Simulation summary

LaAuIn2 (I4/mmm, tetragonal) by r2SCAN → C11 92.1 GPa, C12 46.3 GPa, C13 49.4 GPa, C33 89.9 GPa, C44 22.1 GPa, C66 24.8 GPa
Fe2CoPt (P4/mmm, tetragonal) by r2SCAN → C11 321 GPa, C12 105 GPa, C13 187 GPa, C33 254 GPa, C44 129 GPa, C66 89.3 GPa
Mn2CrV3(PO4)6 (P1, triclinic) by r²SCAN+U → C45 -4.9 GPa, C46 0.8 GPa, C56 2.5 GPa
Re3As7 (Im-3m, cubic) by r2SCAN → C11 269 GPa, C12 124 GPa, C44 103 GPa
LiLa2VO6 (P-1) by r2SCAN → C11 182 GPa, C12 62.4 GPa, C13 66.5 GPa, C22 189 GPa, C23 67.4 GPa, C33 183 GPa
PdAuF6 (P21/c, monoclinic) by r2SCAN → C46 -7.5 GPa
LaPt2Al3 (P6/mmm) by r2SCAN → C11 192 GPa, C12 78.9 GPa, C13 98.6 GPa, C33 246 GPa, C44 61.0 GPa
Y4NiPt3 (Pm, monoclinic) by r2SCAN → C46 1.6 GPa